Ba3In2(HPO3)6 (R-3) by r²SCAN -> energy above the hull (EAH) 0.0 meV atom⁻¹, cohesive energy per atom 4.92 eV atom⁻¹, density ρ 3.75 g/cc